Calculated properties

CuAsO₂ in No. 2, freestanding sheet, 2L; LDA+U; mean electron effective mass: 0.98 electron masses
Na₃BrI₂ in No. 139; BLYP; mean electron effective mass: 0.30 electron masses
GeSSe in No. 14; r2SCAN+D3(BJ); mean electron effective mass: 0.69 electron masses
SnGeO3 in P21/c, sheet, 2 layers; HSEsol+SOC; mean electron effective mass: 0.63 electron masses